First-principles data

BiInRh2La [I4mm] / PET-OMat-S (machine-learned potential) / bulk modulus B_0 79 GPa
zinc-blende GaSb [F-43m] / LDA / bulk modulus B_0 56 GPa [measured: bulk modulus 56.43 GPa]
fcc Pt / PBEsol / bulk modulus B_0 292 GPa [measured: bulk modulus 278.3 GPa (300 K)]
Ga3ScO6 [R3] / SevenNet-l3i5 (machine-learned potential) / bulk modulus B_0 183 GPa
Mo3W2Ta [Pm] / EAM (force field) / bulk modulus B_0 271 GPa
VMn [Pm-3m] / LDA / bulk modulus B_0 283 GPa
MgPbSSe [Pmm2] / PET-OMat-S (machine-learned potential) / bulk modulus B_0 34 GPa
Ta2VTi2C5 [R-3m] / PET-MAD-S 1.6 (machine-learned potential) / bulk modulus B_0 237 GPa